Computed values

crystal & symmetry & method & unit-cell parameter a [Å] & b [Å] & c [Å] & β (conventional cell) [deg] \\
\hline
AgMnCu$_{2}$F$_{7}$ & C2/m, No. 12 & PBE+U & 11.13 & 7.285 & 3.936 & 100.9 \\